First-principles data

| Crystal | Space group | System | Method | Result |
|---|---|---|---|---|
| Bi3InSb2Te9 | Cm | freestanding sheet, thickness of 2 layers | r2SCAN+D3(BJ) | computed band-gap energy 0.60 eV |
| CaVB4 | P6/mmm | (11-20) slab, 9.1 Å thin film | PBEsol | electron work function 3.46 eV |